Calculated properties

RPBE//rev-vdW-DF2 predicts that the elementary step HCO* → CH* + O* at the Al/Ru-terminated (110) surface of RuAl (remark: not checked against measurements) has a ΔE of reaction with adsorbates at infinite separation of -0.74 eV.